Compound; Space group; Case; Theory; Remark; Magnetization M [μB/atom]
CrPt7; I4/mmm; -1.5% uniaxial strain along [001]; PBEsol; doubtful; 0.30
CrMg6; Fm-3m; -; revTPSS; not the ground state; 0.51